Calculated properties

orthorhombic Sc4SiS2 in Cmcm, #63 was studied in r2SCAN, where its elastic tensor component C11 equals 163 GPa, its elastic tensor component C12 equals 70.3 GPa, its elastic tensor component C13 equals 51.8 GPa, its elastic tensor component C22 equals 140 GPa, its elastic tensor component C23 equals 70.9 GPa and its elastic tensor component C33 equals 167 GPa.
hexagonal InW3Te3 in P63/m, #176 was studied in r2SCAN+rVV10, where its mean Bader atomic volume of indium equals 28.2 Å^3, its mean Bader atomic volume of tungsten equals 15.8 Å^3 and its mean Bader atomic volume of tellurium equals 34.6 Å^3.